Computed values

| Formula | Symmetry | Case | Method | Result |
|---|---|---|---|---|
| tetragonal YScAu2Cd2 | P4mm | 4/4 SL | r²SCAN | density 9.932 g/cm³; nearest-neighbor distance averaged over all atoms 2.986 Å; lattice parameter a 3.622 Å; lattice parameter c 38.38 Å; Sc–neighbour distance averaged over the 10 closest atoms 2.985 Å; Y–neighbour distance averaged over the 10 closest atoms 3.158 Å |
| tetragonal FeRuSi4 | P4/mmm | 1/1 SL | SCAN | V/N 13.2 Å³/atom |